Simulation summary

At the MS2 level, tetragonal ScGaAlN₃ (#107) (-3% biaxial strain in the (001) plane, other dimensions held) (remark: doubtful) shows an average electron effective mass of 0.27 m_0.

According to LDA+U, orthorhombic ordered BaZr₀.₅Ti₀.₅O₃ (#38) has an average electron effective mass of 0.68 m_0.